- Ti11CrGa6 [#162]: r2SCAN meta-GGA G-modulus 73 GPa, modulus of elasticity 180 GPa
- aluminum orthophosphate [#5]: r2SCAN+rVV10 G-modulus 14 GPa, modulus of elasticity 29 GPa [lab value: AlPO4 (berlinite, P3121): shear modulus = 33 GPa (298 K, isotropic average, constant electric field)]
- beryllium silicon nitride [#26]: r2SCAN meta-GGA G-modulus 192 GPa, modulus of elasticity 456 GPa
- Sc2Rh5AlB2 [#127]: r2SCAN meta-GGA G-modulus 109 GPa, modulus of elasticity 278 GPa
- Hg3Cd4Te6I2 [#156]: r2SCAN+rVV10 G-modulus 10 GPa, modulus of elasticity 26 GPa
- Cs2In3 [I4/mmm]: r2SCAN+rVV10 G-modulus 14 GPa, modulus of elasticity 34 GPa
- Y2Mn3Ge [R-3m]: r2SCAN meta-GGA G-modulus 49 GPa, modulus of elasticity 118 GPa
- Mg2CdFeSb8O24 [#47]: r2SCAN+U G-modulus 96 GPa, modulus of elasticity 247 GPa